Calculated properties

## amorphous In-Ga oxide (In:Ga = 1:5), In atom (with a share of the trapped electrons; neighbours O at 2.09, 2.21, 2.27 and 2.51 Å; nearest metal In at 2.77 Å; 4.6 Å from the defect) at interstitial H (charge -1; as a hydroxyl; nearest metals Ga at 2.4 Å, Ga at 2.7 Å, In at 2.7 Å, Ga at 2.9 Å and Ga at 3.6 Å)
LAK on r2SCAN geometries results
remark: such values missed their lab check, which had only other elements; a learned potential made the glass; metals trap two of the electrons, and in HSE06 such forms are almost never as stable as charge +1; includes a lasting rearrangement of the glass
indium-115 quadrupolar coupling C_Q: -397 MHz
asymmetry ηQ of the quadrupole coupling tensor: 0.28

## gas-phase reaction MoF6 + cyclo[CH2SiH2CH2SiH2] → Mo(CH2SiH2CH2SiH2F)F5, second reactant: a molecular model of a carbosilane ring of two Si; surface modeled: a low-k organosilicate
transition-state theory with Eckart tunneling on ωB97M-V//ωB97X-D3(BJ) results
remark: not checked against measurements
log10 of the per-collision reaction probability at 100 °C in the high-pressure limit: -23.2
log10 of the per-collision reaction probability at 200 °C in the high-pressure limit: -19.5
log10 of the per-collision reaction probability at 300 °C in the high-pressure limit: -17.1
log10 of the per-collision reaction probability at 400 °C in the high-pressure limit: -15.3

## corundum-type Ga2O3, Sc on the Ga site
DFT-r2SCAN results
shortest Sc–O bond length, q = 0: 2.02 Å
off-centre displacement of the Sc atom at charge 0: 0.03 Å

## InGaZnO4 (P2/m), vacancy of In next to interstitial H, Ga and Zn ordered in rows, charge -2, on the In site with 6 O at 2.15 to 2.21 Å, atom: O with 1 H at 0.98 Å, 1 Zn at 2.03 Å and 2 In at 2.23 Å, 1.0 Å from the defect
PBEsol ΔSCF on r2SCAN geometries results
remark: such values missed their lab check
O 1s binding energy shift with respect to the corresponding site in the pristine bulk: 1.06 eV
O 1s core-level shift with respect to the site-averaged pristine bulk value: 0.83 eV

## monoclinic HfO2 (P21/c, monoclinic), complex formed by Mg on the Hf site and a vacancy on the O sublattice, most favourable atomic arrangement for each defect charge
DFT-r2SCAN results
remark: the supercell may bias an open shell's anisotropy; not checked against measurements
gradient of formation energy against tensile biaxial strain, (001) plane, charge -1, p-type limit (EF at VBM): -1 meV/%
dE_f/dε (uniaxial stress ∥ [100], tensile ε > 0, q = -1, EF = E_VBM): -51 meV/%

## the transition state for diffusion of F into the Al/Sc-terminated Al3Sc(111) surface, 1.1 F atoms/nm², between its most stable site on the surface and that up to 2.15 Å deep
rev-vdW-DF2 results
F height above the topmost atoms of the clean surface: -0.94 Å
F–Al nearest-neighbour distance: 1.94 Å
F–Sc nearest-neighbour distance: 2.24 Å
partial charge on F from Bader analysis: -1.06 e

## In-Ga-O in the amorphous phase (In:Ga at. ratio 2:1), metal atom (of those within 4 Å) whose 1s level changes most at an O vacancy (charge +2)
HSE06 on r2SCAN geometries results
remark: such values missed their lab check; a learned potential made the glass; some sites aren't minima in HSE06; some sites include a lasting rearrangement of the glass
average absolute value of e²qQ/h (C_Q) for ⁷¹Ga at 4 such sites occupied by gallium: 20.2 MHz
minimum magnitude of C_Q(⁷¹Ga) over 4 such Ga sites: 9.4 MHz
highest gallium-71 quadrupolar coupling magnitude C_Q across 4 sites where the atom is gallium: 31.9 MHz
standard deviation (1σ) of the magnitude of the ⁷¹Ga quadrupolar coupling constant C_Q over 4 sites where that atom is Ga: 11.4 MHz

## monoclinic ZrO2 (P21/c), interstitial Ag
r2SCAN with HSE06 band edges results
remark: a lower state may be missing; such peaks were too low in GaN
photoluminescence peak energy for radiative recombination of a conduction-band electron with the defect in charge state +2: 2.22 eV